DFT results

compound, symmetry, method, bulk modulus [GPa]
tetragonal Nb5Pd4Si4, #87, DFT (r2SCAN), 200
monoclinic La2Rh2Sn, #15, DFT (r2SCAN), 92
rhombohedral SrCaMg2Au4, #166, DFT (r2SCAN), 51
monoclinic LiBS2O8, #7, DFT (r2SCAN), 34
orthorhombic TiTa2Ge6, #21, DFT (r2SCAN), 152
monoclinic Nd4Cu2O7, #12, DFT (r2SCAN), 126
monoclinic Pd3Pt2Ga2, #12, DFT (r2SCAN), 178
Ag2Cr3TaS8, P2221, DFT (r2SCAN), 81